DFT results

Hf2SnS5Se, neutral missing Hf atom (next to 6 S) in a sheet, 27 atoms per supercell / HSEsol (remark: doubtful) / CBM depth below vacuum: 5.0 eV